Calculated properties

rutile titanium dioxide in #136, Ni_Ti, charge +2, spin 1, about Cs symmetry, nucleus: Ti with 6 O at 1.81 to 2.20 Å, 2.2 Å from the atom with the most spin by r2SCAN on HSE06 geometries (remark: not checked against measurements; a lower, rearranged state exists; the ground state is unsure; the sign means little, as η is near 1) -> CQ(⁴⁷Ti) -27.3 MHz